Calculations on a neutral H interstitial in Ti2AlN in P63/mmc (32-atom cell) with LDA yield an average DOS within approximately ±0.4 eV of the Fermi level of 0.438 states/eV per atom.